Calculated properties

## dipotassium rhodizonate (KC3O3)
HSE results
theoretical least direct gap: 1.88 eV
theoretical band gap with spin-orbit coupling: 1.79 eV

## barytocalcite BaCa(CO3)2
HSE results
theoretical least direct gap: 6.76 eV
theoretical band gap with spin-orbit coupling: 6.72 eV

## CuAsSe2 (Pna21)
HSE results
theoretical least direct gap: 0.71 eV
theoretical band gap with spin-orbit coupling: 0.57 eV
theoretical least direct gap with spin-orbit coupling: 0.67 eV

## SrBi2IrO6 (P21/c)
HSE results
theoretical least direct gap: 1.39 eV

## Ba2CdZnSb2F2 (P-4m2)
HSE results
theoretical least direct gap: 0.48 eV
theoretical band gap with spin-orbit coupling: 0.24 eV
theoretical least direct gap with spin-orbit coupling: 0.24 eV

## Ba2Cu2PuSe5 (C2/m)
HSE results
theoretical least direct gap: 0.54 eV

## Ca2UH8 (Immm)
HSE results
theoretical least direct gap: 2.28 eV

## post-aragonite SrCO3
HSE results
theoretical least direct gap: 6.75 eV
theoretical band gap with spin-orbit coupling: 6.60 eV

## Fr2HgTe2 (C2/m)
HSE results
theoretical least direct gap: 2.37 eV
theoretical band gap with spin-orbit coupling: 1.97 eV
theoretical least direct gap with spin-orbit coupling: 2.21 eV

## C10H10N2O8S2Zn (P-1)
r²SCAN+rVV10 results
theoretical least direct gap: 2.78 eV

## C13H14BrNO3 (C2)
HSE results
theoretical least direct gap: 5.34 eV
theoretical band gap with spin-orbit coupling: 5.34 eV

## 51R-SiC (R3m)
HSE results
theoretical least direct gap: 4.10 eV
theoretical band gap with spin-orbit coupling: 2.88 eV
experiment: SiC (3C, F-43m): smallest direct gap = 6.0 eV (298 K); SiC (4H, P63mc): band gap = 3.26 eV (300 K)

## Ca2MnO3 (P-3m1)
HSE results
theoretical least direct gap: 4.37 eV

## CaMoF6 (R-3)
HSE results
theoretical least direct gap: 2.37 eV

## LiAgIn2Te4 (I-42m)
r²SCAN+rVV10 results
theoretical least direct gap: 0.86 eV
theoretical band gap with spin-orbit coupling: 0.65 eV

## Ra2RhNbO6 (Fm-3m)
HSE results
theoretical least direct gap: 2.67 eV
theoretical band gap with spin-orbit coupling: 2.61 eV
theoretical least direct gap with spin-orbit coupling: 2.61 eV